Calculated properties

Compound & System & Method & Remark & Nearest-neighbour distance dNN of Cr (neighbour: Zn), charge -1 [Å] \\
\hline
ZnTe & Cr_i center & r2SCAN+rVV10 & the guest may have taken a host atom's site & 2.57 \\